DFT results

Nb in place of one Pt atom 4.0 Å below the Si-terminated PtSi(011) surface (axes b < a < c) was studied in r2SCAN+rVV10 on rescaled rev-vdW-DF2 geometries (remark: the same calculation in rev-vdW-DF2 missed its lab check on pure metals), where its substitution energy (Nb taken from solid Nb, Pt returned to solid Pt) equals 0.85 eV.

Within rev-vdW-DF2, substitutional Mo replacing one N atom at a depth of 4.8 Å beneath the N-terminated ε-TaN(10-11) surface (Mo relaxes off the site) (remark: this method missed its lab check on pure metals; metastable, as a structure with a displaced host atom lies over 1 eV lower) is found to have a substitution energy (Mo taken from solid Mo, N returned to gaseous NH3 minus 3/2 H2) of 8.99 eV.

Within BEEF-vdW on rescaled rev-vdW-DF2 geometries, W in place of one N atom in the top plane of the TiN(100) surface (W relaxes off the site) (remark: the same calculation in rev-vdW-DF2 missed its lab check on pure metals) is found to have a substitution energy (W taken from solid W, N returned to gaseous NH3 minus 3/2 H2) of 5.58 eV and a segregation energy (from the like site 4.3 Å deep, negative if this site is favored) of -5.04 eV.

Within r²SCAN, Sn_Nb in a-Ni60Nb40 (mean over sites) (remark: not checked against measurements; a learned potential made the glass; only 2 sites gave a value) is found to have a substitution energy (against bulk Sn and bulk Nb) of -0.14 eV.

Within RPBE on rescaled rev-vdW-DF2 geometries, one B atom replacing one Al atom 5.7 Å under the Al-terminated (100) face of NiAl (remark: the same calculation in rev-vdW-DF2 missed its lab check on pure metals; the clean slab may be magnetic) is found to have a substitution energy (B taken from gaseous BH3 minus 3/2 H2, Al returned to solid Al) of 1.37 eV.

Within r2SCAN+rVV10 on rescaled rev-vdW-DF2 geometries, a single niobium solute atom on a substitutional site 4.6 Å below the (111) surface of platinum (remark: the same calculation in rev-vdW-DF2 missed its lab check on pure metals) is found to have a substitution energy (Nb taken from solid Nb, Pt returned to solid Pt) of -3.64 eV.

Pd-doped Ru(10-10) (one substitutional Pd in the topmost layer) was studied in RPBE on rescaled rev-vdW-DF2 geometries (remark: the same calculation in rev-vdW-DF2 missed its lab check on pure metals), where its substitution energy (Pd taken from solid Pd, Ru returned to solid Ru) equals -0.41 eV and its segregation energy (from the like site 4.6 Å deep, negative if this site is favored) equals -0.89 eV.

Within r2SCAN+rVV10 on rescaled rev-vdW-DF2 geometries, substitutional Ag at a lattice site 4.0 Å below the ferromagnetic Ni(111) surface (remark: the same calculation in rev-vdW-DF2 missed its lab check on pure metals) is found to have a substitution energy (Ag taken from solid Ag, Ni returned to ferromagnetic solid Ni) of 1.35 eV.

Ru substituting for one Ti atom 4.5 Å beneath the Si-terminated (021) surface of C49-TiSi2 (axes a < c < b) was studied in RPBE on rescaled rev-vdW-DF2 geometries (remark: the same calculation in rev-vdW-DF2 missed its lab check on pure metals; the real surface would probably be partly covered by its own adatoms), where its substitution energy (Ru taken from solid Ru, Ti returned to solid Ti) equals 1.62 eV.

Within rev-vdW-DF2, a single hydrogen solute atom on a substitutional site 4.7 Å below the (111) surface of aluminum (H sits at the side of the vacancy, whose formation is included) (remark: this method missed its lab check on pure metals) is found to have a substitution energy (H taken from gaseous ½ H2, Al returned to solid Al) of 0.90 eV.

Ir in place of one Mo atom 2.3 Å below the stepped Mo(321) surface was studied in RPBE on rescaled rev-vdW-DF2 geometries (remark: the same calculation in rev-vdW-DF2 missed its lab check on pure metals), where its substitution energy (Ir taken from solid Ir, Mo returned to solid Mo) equals 0.62 eV and its segregation energy (from the like site 4.0 Å deep, negative if this site is favored) equals 0.38 eV.

Within RPBE on r2SCAN geometries, Mg_Ir in a-Ir45Ta55 (mean over sites) (remark: not checked against measurements; a learned potential made the glass; only 2 sites gave a value) is found to have a substitution energy (against bulk Mg and bulk Ir) of 1.27 eV.

Within r2SCAN+rVV10 on rescaled rev-vdW-DF2 geometries, Hf-for-Si substitution at one site 2.7 Å below the Si-terminated hexagonal MoSi2(10-11) surface (remark: the same calculation in rev-vdW-DF2 missed its lab check on pure metals) is found to have a substitution energy (Hf taken from solid Hf, Si returned to solid Si) of 0.96 eV and a segregation energy (from the like site 4.5 Å deep, negative if this site is favored) of -0.46 eV.

one zirconium atom incorporated on the niobium sublattice of NbSi2 at 4.1 Å below the silicon-terminated (10-12) face was studied in RPBE on rescaled rev-vdW-DF2 geometries (remark: the same calculation in rev-vdW-DF2 missed its lab check on pure metals), where its substitution energy (Zr taken from solid Zr, Nb returned to solid Nb) equals 0.23 eV.

Mg_Zr in a-Ni50Zr50 (mean over sites) was studied in PBEsol on r2SCAN geometries (remark: not checked against measurements; a learned potential made the glass; only 2 sites gave a value), where its substitution energy (against bulk Mg and bulk Zr) equals 0.39 eV.

one palladium atom incorporated on the iridium sublattice of IrSi at 0.6 Å below the silicon-terminated (011) face (axes b < a < c) was studied in r2SCAN+rVV10 on rescaled rev-vdW-DF2 geometries (remark: the same calculation in rev-vdW-DF2 missed its lab check on pure metals), where its substitution energy (Pd taken from solid Pd, Ir returned to solid Ir) equals -0.18 eV and its segregation energy (from the like site 3.5 Å deep, negative if this site is favored) equals -0.14 eV.

S substituting for one Si atom in the top layer of the Ni/Si-terminated NiSi(010) surface (axes b < a < c) was studied in BEEF-vdW on rescaled rev-vdW-DF2 geometries (remark: the same calculation in rev-vdW-DF2 missed its lab check on pure metals), where its substitution energy (S taken from gaseous H2S minus H2, Si returned to solid Si) equals -0.70 eV and its segregation energy (from the like site 5.0 Å deep, negative if this site is favored) equals -1.78 eV.

Ir in place of one Rh atom 2.2 Å below the stepped Rh(211) surface was studied in BEEF-vdW on rescaled rev-vdW-DF2 geometries (remark: the same calculation in rev-vdW-DF2 missed its lab check on pure metals), where its substitution energy (Ir taken from solid Ir, Rh returned to solid Rh) equals -0.05 eV and its segregation energy (from the like site 4.5 Å deep, negative if this site is favored) equals 0.01 eV.

Mg_Zr in a-Zr41Si11N48 (mean over sites) was studied in RPBE on r2SCAN geometries (remark: not checked against measurements; a learned potential made the glass), where its substitution energy (against bulk Mg and bulk Zr) equals 1.44 eV.

one rhodium atom incorporated on the silicon sublattice of Ti5Si3 at 2.6 Å below the Si/Ti-terminated (0001) face was studied in RPBE on rescaled rev-vdW-DF2 geometries (remark: the same calculation in rev-vdW-DF2 missed its lab check on pure metals), where its substitution energy (Rh taken from solid Rh, Si returned to solid Si) equals 0.72 eV and its segregation energy (from the like site 5.1 Å deep, negative if this site is favored) equals -0.35 eV.

Within PBEsol on r2SCAN geometries, P_Ta in a-Ir45Ta55 (mean over sites) (remark: not checked against measurements; a learned potential made the glass; only 2 sites gave a value) is found to have a substitution energy (against bulk P and bulk Ta) of -0.73 eV.

Ga_Ru in a-Ru50Zr50 (mean over sites) was studied in RPBE on r2SCAN geometries (remark: not checked against measurements; a learned potential made the glass), where its substitution energy (against bulk Ga and bulk Ru) equals -0.49 eV.

Nb substituting for one Ru atom in the top layer of the Al/Ru-terminated RuAl(110) surface was studied in r2SCAN+rVV10 on rescaled rev-vdW-DF2 geometries (remark: the same calculation in rev-vdW-DF2 missed its lab check on pure metals; the slab may have a lower magnetic state), where its substitution energy (Nb taken from solid Nb, Ru returned to solid Ru) equals -0.06 eV and its segregation energy (from the like site 4.2 Å deep, negative if this site is favored) equals -0.54 eV.

one indium atom incorporated on the cobalt sublattice of CoSi2 at 3.8 Å below the Co/Si-terminated (110) face was studied in r2SCAN+rVV10 on rescaled rev-vdW-DF2 geometries (remark: the same calculation in rev-vdW-DF2 missed its lab check on pure metals), where its substitution energy (In taken from gaseous InH3 minus 3/2 H2, Co returned to ferromagnetic solid Co) equals 1.76 eV.